DFT results

We ran r2SCAN+rVV10 on orthorhombic La(NH₂)Te in Pnma, #62 and found that its ρ_calc is 4.96 g/cm^3, its formation energy with respect to competing phases is -7 meV atom⁻¹ and its cohesive energy Ec is 4.33 eV atom⁻¹. When cubic Ra₂MnReO₆ in Fm3̄m, #225 is calculated with r2SCAN meta-GGA, the ρ_calc is 9.23 g/cm^3, the formation energy with respect to competing phases is 10 meV atom⁻¹, the cohesive energy Ec is 5.49 eV atom⁻¹ and the DOS(EF) is 0.30 per eV per atom. We ran r2SCAN meta-GGA on rhombohedral Zr₃O in R3̄c, #167 and found that its ρ_calc is 6.69 g/cm^3, its formation energy with respect to competing phases is -13 meV atom⁻¹, its cohesive energy Ec is 6.50 eV atom⁻¹ and its DOS(EF) is 0.34 per eV per atom. When hexagonal YSc₃ in P6₃/mmc, #194 is calculated with DFT (PBE), the ρ_calc is 3.49 g/cm^3, the formation energy with respect to competing phases is 19 meV atom⁻¹, the cohesive energy Ec is 4.12 eV atom⁻¹ and the DOS(EF) is 2.15 per eV per atom. We ran r2SCAN meta-GGA on TiVO4 in Pmn21 and found that its ρ_calc is 4.44 g/cm^3, its formation energy with respect to competing phases is 18 meV atom⁻¹ and its cohesive energy Ec is 6.41 eV atom⁻¹. We ran DFT (PBEsol) on tetragonal CaCu₄MgO₈ in I4̄, #82 and found that its ρ_calc is 5.20 g/cm^3. We ran r2SCAN+D4 on tetragonal HfONH in P4̄2₁m, #113 and found that its ρ_calc is 9.83 g/cm^3 and its formation energy with respect to competing phases is 89 meV atom⁻¹. We ran r2SCAN meta-GGA on AlTaO4 in P21/c and found that its ρ_calc is 7.27 g/cm^3, its formation energy with respect to competing phases is 64 meV atom⁻¹ and its cohesive energy Ec is 6.96 eV atom⁻¹. Experimentally, AlTaO4 (alumotantite, Pbcn) has a density of 7.47 g/cm³.